Computed values

formula	symmetry	system	functional	remark	result
HfCl<sub>4</sub>* on bixbyite Y<sub>2</sub>O<sub>3</sub>(111) fluorinated to 9.3 F per nm²	-	molecular adsorbate, areal density 0.52 nm⁻²	r2SCAN+rVV10	one of several forms of this termination	shortest Cl(adsorbate)-Y(surface) bond length 2.83 angstrom; shortest Hf(adsorbate)-O(surface) bond length 1.91 angstrom; largest Hf-Cl bond length change upon adsorption 0.206 angstrom
SiOCH, modeled as methylated amorphous SiO<sub>2</sub> with 2.8 Si-CH<sub>3</sub> and 1.4 OH per nm²	-	(tert-butyl)(dimethylamino)dimethylsilane adsorbed, 1.45 nm² of surface per supercell	HSE06-D3(BJ)//r2SCAN+rVV10	not checked against measurements; one patch of a glass that a learned potential made; the slab may have a lower form	adsorption energy for molecular (undissociated) adsorption, negative if favorable -0.92 eV
NH on Ni-terminated delta-Ni<sub>2</sub>Si(100), cell setting b < a < c	-	slab area 1.05 × 10⁻¹⁴ cm² per cell	RPBE//rev-vdW-DF2	not checked against measurements	mean formation energy per adsorbate at 1.0 per nm², against NH<sub>3</sub>(g) and H<sub>2</sub>(g) 0.51 eV; mean formation energy per adsorbate at 3.8 per nm², against NH<sub>3</sub>(g) and H<sub>2</sub>(g) 0.62 eV; mean formation energy per adsorbate at 5.7 per nm², against NH<sub>3</sub>(g) and H<sub>2</sub>(g) 0.71 eV; mean formation energy per adsorbate at 7.6 per nm², against NH<sub>3</sub>(g) and H<sub>2</sub>(g) 0.78 eV
first intermediate of Ge–O bond scission in Ge(OH)<sub>3</sub>-OGe(OH)<sub>3</sub> (GeO<sub>2</sub> cluster model) by H<sub>2</sub>SO<sub>4</sub> in water	-	3 further explicit waters, etchant at 1 mol/L, its parts already together, associative path; at this point: adduct	ωB97M-V/SMD//B3LYP-D4	-	Wiberg bond index of the Ge–O bond to the leaving group 0.72; intrinsic atomic orbital (IAO) charge on the Ge center 1.75 e; partial charge on the leaving oxygen from intrinsic atomic orbital analysis -0.93 e
elemental rhodium (Rh)	#225	under uniaxial compression along [100], all other stress components relaxed	RPBE	past the first instability in r2SCAN	compressive load per unit instantaneous area at 12% axial shortening 28.0 GPa; compressive load per unit instantaneous area at 12.5% axial shortening 28.1 GPa; compressive load per unit instantaneous area at 13% axial shortening 28.0 GPa; compressive load per unit instantaneous area at 13.5% axial shortening 27.5 GPa; compressive load per unit instantaneous area at 14% axial shortening 26.9 GPa
the gas-phase dissociation ZrCl(NMe2)2 → ZrCl(NMe2) + NMe2	-	-	ωB97M-V//ωB97X-D3(BJ)	not checked against measurements; a ground state's spin is unsure	D_0 4.03 eV
gas-phase reaction PMe2F → PMe2 + F	-	-	a collision-limit estimate on PBE0-D3(BJ)	not checked against measurements	log10(k∞,max/s⁻¹) at 200 °C -36.0; log10(k∞,max/s⁻¹) at 300 °C -26.7; log10(k∞,max/s⁻¹) at 400 °C -20.2
diamond cubic elemental silicon	#227	F<sub>i</sub>-Ge<sub>Si</sub> complex, charge +1, atom: Si with 1 F at 1.75 Å, 2 Si at 2.32 Å and 1 Ge at 2.36 Å, 1.7 Å from the defect	r2SCAN ΔSCF	such values missed their lab check; one k-point can split like atoms by about 0.3 eV; the frozen core may make Si's shifts 10 to 20% too large	Si 2p binding energy shift with respect to the pristine bulk 1.61 eV; Si 2p BE shift due to initial-state effects, relative to the perfect lattice 1.49 eV; core-hole screening component of the silicon 2p XPS chemical shift vs. the defect-free crystal 0.12 eV
InAl7N8	Cm	Gd on In's site, an ordered alloy	hybrid DFT (HSE06)	-	distance between Gd and its nearest neighbor N in the +1 charge state 2.15 angstrom; distance of the Gd atom from the lattice site, charge +1 0.15 angstrom; distance between Gd and its nearest neighbor N in the 0 charge state 2.17 angstrom; distance of the Gd atom from the lattice site, charge 0 0.03 angstrom
gas-phase oxygen transfer Ir(acac) + N2O → IrO(acac) + N2	-	acac: acetylacetonate	ωB97X-D3(BJ)	-	molar activation entropy from infinitely separated reactants along the singlet reaction path at 1 bar and 298 K -151.6 J/(mol K); ZPE(TS) − ΣZPE(isolated reactants) for the singlet path -2.3 kJ/mol
wurtzite gallium mononitride	-	S<sub>i</sub> defect, in the lowest-energy configuration along its migration path	hybrid DFT (HSE06)	a rival form or path lies close; not checked against measurements	relaxation volume in charge state 0 20.3 Å³
amorphous HfO<sub>2</sub> film surface carrying 6.7 fluorine atoms per nm²	-	ligand transfer F* + Si(CH3)4 → CH3* + SiF(CH3)3, which hands CH3 to a top Hf atom (originally bonded to 5 F and 1 O), periodic surface cell, 1.19 nm² in area	r2SCAN+rVV10	one patch of a glass that a learned potential made; the surface is metastable, as it has a lower form	length of the newly formed C-Hf bond in the product 2.19 angstrom